## RbNaMnI4 (P21/m)
r²SCAN+U+rVV10 results
formation energy relative to the convex hull: 34 meV per atom
ρ: 3.98 g/cm³
energy of formation including the spin-orbit interaction: -1.226 eV atom⁻¹

## triclinic C6H14Cl5MoN2O2 (P-1, #2)
r²SCAN+rVV10 results
formation energy relative to the convex hull: 184 meV per atom
atomization energy per atom: 4.07 eV atom⁻¹
ρ: 1.97 g/cm³